Computed values

Formula & Theory & Remark & Result \\
\hline
Hg0.125Zn0.375Mg0.5S0.4375Se0.5625–SiGe (Ge fraction 0.875) heterointerface, coherently strained to (110)-oriented Ge & HSE06+SOC & this method failed a lab check: barrier for electrons & conduction-band edge of the second layer above that of the first layer -0.097 eV \\
ZnGeAs2(100) on a ZnGeP2(100) substrate, coincidence cell 3 & r2SCAN+rVV10 & not checked against measurements & valence-band edge of the film above that of the substrate 0.38 eV; conduction-band edge of the film above that of the substrate -0.42 eV \\
a-Zr0.6La0.4O1.1N0.47/GaN & r2SCAN with hybrid band edges & a learned potential made the glass; this method failed a lab check: barrier for electrons & conduction-band edge of the insulator above that of the semiconductor 1.148 eV \\
rhombohedral MoS2(0001) on a BaF2(111) substrate & r2SCAN+rVV10 with HSE06 band edges & - & valence-band edge of the film above that of the substrate 3.11 eV; conduction-band edge of the film above that of the substrate -4.31 eV \\